Formula & Space group & Theory & V 3d contribution to N(EF) in states per eV per V atom & Rh 4d contribution to N(EF) in states per eV per Rh atom \\
\hline
V13Rh3 & No. 38 & r2SCAN & 0.63 & 0.36 \\